MgCo2AsP [I4mm, no. 107]
functional: DFT (LDA)
electronic DOS in a window of about ±0.2 eV centered on the Fermi energy: 0.634 states/eV per atom

Zr3SSe3Te2 [P3m1, no. 156], (0001) plane strained biaxially by -2.4%
functional: HSE06+D3(BJ)
electronic DOS in a window of about ±0.2 eV centered on the Fermi energy: 0.162 states/eV per atom

FeSn4 [P4/mcc], +0.5% biaxial strain in the (001) plane
functional: optB88-vdW
electronic DOS in a window of about ±0.2 eV centered on the Fermi energy: 0.433 states/eV per atom

intermetallic Ni2AuAl5 [P2, no. 3]
functional: v2-sregTM
electronic DOS in a window of about ±0.2 eV centered on the Fermi energy: 0.311 states/eV per atom

intermetallic BaCdIrZn6 [P3m1, no. 156]
functional: DFT-PBEsol
electronic DOS in a window of about ±0.2 eV centered on the Fermi energy: 0.439 states/eV per atom

4H-Ag [P6_3/mmc, no. 194], uniaxial [11-20] strain of -2%
functional: DFT-PBEsol
electronic DOS in a window of about ±0.2 eV centered on the Fermi energy: 0.269 states/eV per atom
average electron speed at the Fermi level: 13.72 10⁵ m/s
energy relative to the unstrained structure: 2.633 meV atom⁻¹
uniaxial stress (tension positive): -2.839 GPa

BaRhSeO6 [P312, no. 149], with the lattice vectors of BaRhTeO6
functional: DFT-r2SCAN
electronic DOS in a window of about ±0.2 eV centered on the Fermi energy: 0.446 states/eV per atom
spin polarization P close to the Fermi level: -98.92 %
largest atomic spin magnetic moment: 0.548 μB

hafnium molybdenum oxide (HfMoO5) [Amm2, no. 38], at a pressure of 2 GPa
functional: DFT-PBEsol
remark: doubtful: the average over energy may be far from the value at the Fermi level itself, and can even change the other way
electronic DOS in a window of about ±0.2 eV centered on the Fermi energy: 0.372 states/eV per atom

ScSb [Pm-3m]
functional: LAK
electronic DOS in a window of about ±0.2 eV centered on the Fermi energy: 1.083 states/eV per atom

intermetallic NiPtAl2 [P4/mmm, no. 123], [100]–[001] shear strain: +3%
functional: DFT-r2SCAN
electronic DOS in a window of about ±0.2 eV centered on the Fermi energy: 0.401 states/eV per atom
average electron speed at the Fermi level: 6.791 10⁵ m/s
energy relative to the unstrained structure: 4.224 meV atom⁻¹
stress in shear: 3.459 GPa

intermetallic PdCu4Ag [F-43m, no. 216]
functional: DFT-HSE06
electronic DOS in a window of about ±0.2 eV centered on the Fermi energy: 0.255 states/eV per atom

tungsten hafnium carbide (W2Hf2C3) [C2/m, no. 12]
functional: DFT-PBEsol
electronic DOS in a window of about ±0.2 eV centered on the Fermi energy: 0.405 states/eV per atom

LiMgIr4Sn4 [Pmm2]
functional: DFT-PBEsol
electronic DOS in a window of about ±0.2 eV centered on the Fermi energy: 0.425 states/eV per atom

titanium tantalum germanide (TiTa2Ge2) [P4/mbm, no. 127]
functional: DFT-PBEsol
electronic DOS in a window of about ±0.2 eV centered on the Fermi energy: 0.339 states/eV per atom

intermetallic TaCo2Al5 [I4/mmm, no. 139], at a pressure of 6 GPa
functional: r2SCAN+rVV10
electronic DOS in a window of about ±0.2 eV centered on the Fermi energy: 0.144 states/eV per atom

Ti2NbS3Te3 [P3m1]
functional: optB88-vdW
remark: doubtful
electronic DOS in a window of about ±0.2 eV centered on the Fermi energy: 0.625 states/eV per atom

SnGeCSi5 [P222], +3% uniaxial strain along [001]
functional: SCAN
electronic DOS in a window of about ±0.2 eV centered on the Fermi energy: 0.135 states/eV per atom

intermetallic La2NiCu [Amm2, no. 38], [100]–[001] shear strain: +6.75%
functional: DFT-HSE06
electronic DOS in a window of about ±0.2 eV centered on the Fermi energy: 0.650 states/eV per atom
average electron speed at the Fermi level: 4.031 10⁵ m/s

intermetallic Mg3LaHf2 [P4/mmm, no. 123]
functional: DFT-r2SCAN
remark: doubtful
electronic DOS in a window of about ±0.2 eV centered on the Fermi energy: 0.936 states/eV per atom

TiMnCrO6 [P312]
functional: DFT-r2SCAN
remark: not the ground state
electronic DOS in a window of about ±0.2 eV centered on the Fermi energy: 0.375 states/eV per atom
spin polarization P close to the Fermi level: 100 %
largest atomic spin magnetic moment: 2.783 μB

RuCo2NiAl4 [P4/mmm], -1.2% biaxial strain in the (100) plane
functional: HSE03
electronic DOS in a window of about ±0.2 eV centered on the Fermi energy: 0.238 states/eV per atom
spin polarization P close to the Fermi level: 7.47 %
largest atomic spin magnetic moment: 1.230 μB

A15 Nb3Ge, (111) plane strained biaxially by -1.5%, remaining dimensions unchanged
functional: SG4
remark: doubtful: the cells may differ in a second way, such as a distortion that only some of them made, so their differences needn't come from the stated change
electronic DOS in a window of about ±0.2 eV centered on the Fermi energy: 1.320 states/eV per atom

Mg4Sn3 [Immm], +3.6% shear strain between [100] and [010]
functional: r2SCAN+SOC
electronic DOS in a window of about ±0.2 eV centered on the Fermi energy: 0.368 states/eV per atom

intermetallic TaTiMo5Pd [Immm, no. 71], with the lattice vectors of TaTiNb5Pd
functional: vdW-DF2
electronic DOS in a window of about ±0.2 eV centered on the Fermi energy: 1.074 states/eV per atom